{"compound": "CaCu3Ru4O12", "space_group": "Im-3, no. 204", "method": "r²SCAN", "modulus of rigidity (G) [GPa]": 98, "Young's modulus [GPa]": 259}
{"compound": "BaAl2Te4", "space_group": "P4/nbm, no. 125", "method": "diffusion Monte Carlo on cohesion (with LDA's fixed nodes, against r²SCAN)", "ΔE_coh (DMC − DFT) [eV/atom]": 0.12}
{"compound": "half-Heusler HfNiSn", "system": "(210)-oriented surface, no spin", "method": "r²SCAN+rVV10", "γ_surf [J/m2]": 2.46}
{"compound": "Al4SiO8", "space_group": "C2/m, no. 12", "method": "HSE06", "calculated smallest direct band-gap energy Eg,dir [eV]": 6.68, "experiment": "Al4SiO8 (mullite, Pbam): band gap 7.7 eV (single crystal, electron energy loss)"}
{"compound": "K2PbIn2O6", "space_group": "Cmcm", "method": "r²SCAN", "E_f [eV/atom]": -1.62}
{"compound": "Na2Cu5Si4O14", "space_group": "P-1, no. 2", "method": "r²SCAN+U", "mean atomic volume [Å³ per atom]": 11.8}
{"compound": "UV2O6", "space_group": "P-31m, no. 162", "method": "r²SCAN", "calculated energy band gap [eV]": 0.05}
{"compound": "Co13Ir2", "space_group": "P-1", "method": "r²SCAN", "modulus of rigidity (G) [GPa]": 107, "Young's modulus [GPa]": 274}
{"compound": "SrSiF6", "space_group": "Fm-3m", "method": "AFQMC on cohesion (against r²SCAN)", "AFQMC correction to the cohesive energy [eV/atom]": -0.03}
{"compound": "La4BiTe3", "space_group": "I4/mmm", "method": "r²SCAN", "magnetization M [μ_B/atom]": 0.00}
{"compound": "ZrCuIn", "space_group": "F-43m, no. 216", "method": "r²SCAN", "ΔE (ZrBeSi-type phase − this phase) [meV atom⁻¹]": 49}
{"compound": "cubic perovskite CaNbO3", "system": "u: 3.5, double counting: following, bands: pbesol, kelvin: 600", "method": "PBEsol+DMFT at 600 K with U = 3.5 eV", "relative DMFT spectral weight of the magnetic ions at the poorer gap edge (taken as 0 for no gap or a gap set by a wide band) [%]": 0.00}